First-principles data

HSE run on 4H-Si in P63/mmc finished: calculated energy gap = 1.19 eV; vs experiment: Si (diamond structure, Fd-3m): band gap 1.12 eV
GGA-PBE run on FeRuS4 in P2/m, No. 10, +1.5% (010) biaxial strain finished: calculated energy gap = 0.73 eV
HSE run on Sn3HfO8 in P-42m, No. 111 finished: calculated energy gap = 3.29 eV
SCAN run on SnGeSi2O8 in C2, No. 5, +1.2% (100) biaxial strain finished: calculated energy gap = 3.83 eV